| compound | symmetry | functional | result |
|---|---|---|---|
| Sr6AgZn5 | Cmmm | r2SCAN | nearest neighbours (Sr–Zn) 3.31 Å; nearest neighbours (Sr–Ag) 3.36 Å |
| Li₅Si₂As₄ | C2/m | r2SCAN | nearest neighbours (Si–As) 2.34 Å; nearest neighbours (Li–As) 2.54 Å |
| Li₃Mg₂NpO₆ | C2/m | r2SCAN | nearest neighbours (Li–O) 2.05 Å; nearest neighbours (Np–O) 2.06 Å; nearest neighbours (Mg–O) 2.08 Å |
| Rb₂HoBiSe₄ | P2/m | r2SCAN+rVV10 | nearest neighbours (Ho–Se) 2.87 Å; nearest neighbours (Bi–Se) 2.95 Å; nearest neighbours (Rb–Se) 3.37 Å |
| Hg₄InBr | P1̄ | r2SCAN | nearest neighbours (Hg–Hg) 3.02 Å; nearest neighbours (Hg–In) 3.02 Å; nearest neighbours (In–Br) 3.06 Å |
| SrCaAl2 | Cmcm | r2SCAN | nearest neighbours (Al–Al) 2.56 Å; nearest neighbours (Ca–Al) 3.26 Å; nearest neighbours (Sr–Al) 3.47 Å |
| SrCa₂PdN | P4/mmm | r2SCAN | nearest neighbours (Ca–N) 2.38 Å; nearest neighbours (Sr–N) 2.60 Å; nearest neighbours (Sr–Pd) 3.36 Å |
| Sr₂Pd₃Sn₄Bi | P4̄m2 | r2SCAN | nearest neighbours (Pd–Sn) 2.61 Å; nearest neighbours (Sn–Bi) 2.95 Å; nearest neighbours (Sr–Sn) 3.52 Å |
| CaAu | Pnma | r2SCAN | nearest neighbours (Au–Au) 2.90 Å; nearest neighbours (Ca–Au) 3.08 Å |
| platinum(IV) fluoride | P2₁2₁2₁ | r2SCAN | nearest neighbours (Pt–F) 1.87 Å |
| Ti₃Ga₂ | P4/mbm | r2SCAN | nearest neighbours (Ga–Ga) 2.47 Å; nearest neighbours (Ti–Ga) 2.59 Å |
| Y₁₂Ni₅Sn | Immm | r2SCAN | nearest neighbours (Ni–Ni) 2.45 Å; nearest neighbours (Y–Ni) 2.66 Å; nearest neighbours (Y–Sn) 3.36 Å |
| La2Te3 | Pnma | r2SCAN+rVV10 | nearest neighbours (La–Te) 3.22 Å |
| VRu2Ir6 | C2/m | r2SCAN | nearest neighbours (Ru–Ir) 2.65 Å; nearest neighbours (Ir–Ir) 2.66 Å; nearest neighbours (V–Ir) 2.66 Å |
| La₂NiTe | R3̄m | r2SCAN+rVV10 | nearest neighbours (La–Ni) 2.92 Å; nearest neighbours (La–Te) 3.29 Å |
| TiSb2 | C2/m | r2SCAN | nearest neighbours (Ti–Sb) 2.85 Å |
| ScNbFe₂ | P4/mmm | r2SCAN | nearest neighbours (Nb–Fe) 2.61 Å; nearest neighbours (Sc–Fe) 2.77 Å |
| Fe3Si | Pm-3n | r2SCAN | nearest neighbours (Fe–Fe) 2.26 Å; nearest neighbours (Fe–Si) 2.53 Å |
| CoNi₄ | I4/m | r2SCAN | nearest neighbours (Ni–Ni) 2.44 Å; nearest neighbours (Co–Ni) 2.45 Å |
| Sr₆Bi₂PSe | P2₁/c | r2SCAN+rVV10 | nearest neighbours (Sr–P) 2.93 Å; nearest neighbours (Sr–Se) 3.03 Å; nearest neighbours (Sr–Bi) 3.37 Å |
| Ag₃Au₁₂Sn | P4/mmm | r2SCAN | nearest neighbours (Ag–Au) 2.90 Å; nearest neighbours (Au–Au) 2.90 Å; nearest neighbours (Au–Sn) 2.94 Å |
| ZnIn₂Cl₄ | P2₁/m | r2SCAN+rVV10 | nearest neighbours (Zn–Cl) 2.24 Å; nearest neighbours (In–Cl) 2.99 Å |
| Ca₅Ti₂N₆ | P1̄ | r2SCAN | nearest neighbours (Ti–N) 1.85 Å; nearest neighbours (Ca–N) 2.27 Å |
| K₃Pb₂NpSe₆ | C2/m | r2SCAN+rVV10 | nearest neighbours (Np–Se) 2.82 Å; nearest neighbours (Pb–Se) 3.03 Å; nearest neighbours (K–Se) 3.25 Å |